Formula & Case & Method & Remark & Result \\
\hline
OH-terminated amorphous Al$_2$O$_3$ (7.2 OH nm⁻²) & tetrakis(dimethylamido)hafnium adsorbed on a full inhibitor layer of acetylacetone (enol) (bound by Hacac + OH* → C5H7O2* + H2O; 3.6 per nm²), 1.11 nm² supercell & transition-state theory on optB88-vdW//r2SCAN+rVV10 & not checked against measurements; one patch of a glass that a learned potential made; the slab has a lower form; with estimated vibrations & log10 of the molecular desorption rate constant in s⁻¹ at 150 °C 12.5 \\
a-Si$_3$N$_4$ with an areal density of 4.3 per nm² for NH$_2$ and 4.3 per nm² for NH & tetrakis(dimethylamido)hafnium adsorbed on a full inhibitor layer of benzotriazole (bound by benzotriazole + NH2* → C6H4N3* + NH3; 3.4 per nm²), 1.16 nm² supercell & transition-state theory on optB88-vdW//r2SCAN+rVV10 & not checked against measurements; one patch of a glass that a learned potential made; the slab has a lower form; with estimated vibrations & log10 of the molecular desorption rate constant in s⁻¹ at 150 °C 9.1; log10 of the molecular desorption rate constant in s⁻¹ at 250 °C 11.1; log10 of the molecular desorption rate constant in s⁻¹ at 350 °C 12.3 \\
clean TiN(100) & MoO2Cl2 adsorbed on a full inhibitor layer of benzotriazole (bound by benzotriazole → C6H4N3* + ½ H2; 5.0 per nm²), 1.78 nm² supercell & transition-state theory on optB88-vdW//r2SCAN+rVV10 & not checked against measurements; its electronic state is in doubt; with estimated vibrations & log10 of the molecular desorption rate constant in s⁻¹ at 250 °C 12.4 \\
H/Si$_{0.5}$Ge$_{0.5}$(100)-(2×1) (two H per dimer, one on each atom) & butanethiol adsorbed, 1.22 nm² supercell & transition-state theory on ωB97M-V//r2SCAN+rVV10 & not checked against measurements; one random arrangement of the alloy & log10 of the molecular desorption rate constant in s⁻¹ at 150 °C 12.1; log10 of the molecular desorption rate constant in s⁻¹ at 250 °C 13.0 \\
OH-terminated amorphous TiO$_2$ (4.1 OH nm⁻²) & tetrakis(dimethylamido)hafnium adsorbed on a full inhibitor layer of 3-hexyne (bound by hexyne + H* → C6H11*; 2.7 per nm²), 1.46 nm² supercell & transition-state theory on optB88-vdW//r2SCAN+rVV10 & not checked against measurements; one patch of a glass that a learned potential made; with estimated vibrations & log10 of the molecular desorption rate constant in s⁻¹ at 150 °C 9.2; log10 of the molecular desorption rate constant in s⁻¹ at 250 °C 11.1; log10 of the molecular desorption rate constant in s⁻¹ at 350 °C 12.4 \\
OH-terminated amorphous SiO$_2$ (4.1 OH nm⁻²) & tetrakis(dimethylamido)zirconium adsorbed on a full inhibitor layer of bis(dimethylamino)dimethylsilane (bound by SiMe2(NMe2)2 + H* → SiC4H12N* + C2H7N; 2.1 per nm²), 1.45 nm² supercell & transition-state theory on HSE06-D3(BJ)//r2SCAN+rVV10 & not checked against measurements; one patch of a glass that a learned potential made; the slab has a lower form; with estimated vibrations & log10 of the molecular desorption rate constant in s⁻¹ at 150 °C 11.1; log10 of the molecular desorption rate constant in s⁻¹ at 250 °C 12.6 \\
bare Co(0001) & tetrakis(dimethylamido)hafnium adsorbed on a full inhibitor layer of acetic acid (bound by AcOH → C2H3O2* + ½ H2; 6.8 per nm²), less one molecule per cell,, 1.47 nm² cell & transition-state theory on optB88-vdW//r2SCAN+rVV10 & not checked against measurements; the inhibitors move aside, over an unknown barrier; with estimated vibrations & log10 of the molecular desorption rate constant in s⁻¹ at 150 °C 8.6; log10 of the molecular desorption rate constant in s⁻¹ at 250 °C 10.6; log10 of the molecular desorption rate constant in s⁻¹ at 350 °C 12.0 \\
hydroxylated monoclinic ZrO2(-111), with 4.5 bridging OH per nm² & full inhibitor layer of pyridine (bound by pyridine → pyridine*), 1.33 nm² cell, 3.8 molecules per nm² & transition-state theory on rev-vdW-DF2//r2SCAN+rVV10 & r2SCAN+rVV10 missed its lab check on layers' densities and losses; this layer may not form & log10 of the molecular desorption rate constant in s⁻¹ at 150 °C 7.8; log10 of the molecular desorption rate constant in s⁻¹ at 250 °C 9.6; log10 of the molecular desorption rate constant in s⁻¹ at 350 °C 10.8; log10 of the molecular desorption rate constant in s⁻¹ at 450 °C 11.6 \\
clean Ru(0001) surface & pentakis(dimethylamido)tantalum adsorbed on a full inhibitor layer of bis(dimethylamino)dimethylsilane (bound by SiMe2(NMe2)2 → SiC6H17N2* + ½ H2; 1.9 per nm²), 1.57 nm² supercell & transition-state theory on optB88-vdW//r2SCAN+rVV10 & not checked against measurements; with estimated vibrations & log10 of the molecular desorption rate constant in s⁻¹ at 150 °C 10.0; log10 of the molecular desorption rate constant in s⁻¹ at 250 °C 11.8; log10 of the molecular desorption rate constant in s⁻¹ at 350 °C 13.1 \\
amorphous WO$_3$ surface bearing 4.1 OH groups per square nanometer, a model of the native oxide on W metal & H2 adsorbed, 1.46 nm² supercell & transition-state theory on HSE06-D3(BJ)//r2SCAN+rVV10 & not checked against measurements; one patch of a glass that a learned potential made & log10 of the molecular desorption rate constant in s⁻¹ at 150 °C 12.9; log10 of the molecular desorption rate constant in s⁻¹ at 250 °C 13.0; log10 of the molecular desorption rate constant in s⁻¹ at 350 °C 13.0; log10 of the molecular desorption rate constant in s⁻¹ at 450 °C 13.0 \\
clean Cu(111) surface & (cyclopentadienyl)tris(dimethylamido)hafnium adsorbed on a full inhibitor layer of aniline (bound by aniline → C6H6N* + ½ H2; 5.4 per nm²), 1.48 nm² supercell & transition-state theory on r2SCAN+rVV10 & not checked against measurements; with estimated vibrations & log10 of the molecular desorption rate constant in s⁻¹ at 150 °C 12.9 \\
OH-terminated amorphous HfO$_2$ (6.7 OH nm⁻²) & tricarbonyl(trimethylenemethane)ruthenium adsorbed on a full inhibitor layer of bis(dimethylamino)dimethylsilane (bound by SiMe2(NMe2)2 + H* → SiC4H12N* + C2H7N; 1.7 per nm²), 1.19 nm² supercell & transition-state theory on HSE06-D3(BJ)//r2SCAN+rVV10 & not checked against measurements; one patch of a glass that a learned potential made; with estimated vibrations & log10 of the molecular desorption rate constant in s⁻¹ at 150 °C 11.6; log10 of the molecular desorption rate constant in s⁻¹ at 250 °C 12.7 \\
Si(100)-(2×1) with H-Si-Si-H surface dimers (one H per dimer atom) & SiH3Cl adsorbed, 1.18 nm² supercell & transition-state theory on ωB97M-V//r2SCAN+rVV10 & not checked against measurements & log10 of the molecular desorption rate constant in s⁻¹ at 150 °C 12.6 \\
clean W(110) surface & tetrakis(tert-butoxo)hafnium adsorbed on a full inhibitor layer of trimethoxy(propyl)silane (bound by Si(nPr)(OMe)3 → SiC5H13O2* + CH2O* + ½ H2; 2.0 per nm²), 1.48 nm² supercell & transition-state theory on rev-vdW-DF2//r2SCAN+rVV10 & not checked against measurements; with estimated vibrations & log10 of the molecular desorption rate constant in s⁻¹ at 150 °C 11.4 \\
amorphous Ta$_2$O$_5$ with 4.7 OH per square nanometre, following O-H* + MoO$_2$Cl$_2$ → O-MoO$_2$Cl* + HCl & H2 adsorbed, 1.27 nm² supercell & transition-state theory on optB88-vdW//r2SCAN+rVV10 & not checked against measurements; one patch of a glass that a learned potential made; the precursor's own reaction is doubtful; the reference surface relaxed to a lower form; the slab has a lower form & log10 of the molecular desorption rate constant in s⁻¹ at 250 °C 13.0; log10 of the molecular desorption rate constant in s⁻¹ at 350 °C 13.0; log10 of the molecular desorption rate constant in s⁻¹ at 450 °C 12.9 \\
clean Mo(110) surface & tricarbonyl(cycloheptatriene)molybdenum adsorbed on a full inhibitor layer of ethanol (bound by EtOH → C2H5O* + ½ H2; 5.9 per nm²), 1.54 nm² supercell & transition-state theory on optB88-vdW//r2SCAN+rVV10 & not checked against measurements; it binds more strongly between the inhibitors; with estimated vibrations & log10 of the molecular desorption rate constant in s⁻¹ at 150 °C 10.3; log10 of the molecular desorption rate constant in s⁻¹ at 250 °C 11.8; log10 of the molecular desorption rate constant in s⁻¹ at 350 °C 12.8 \\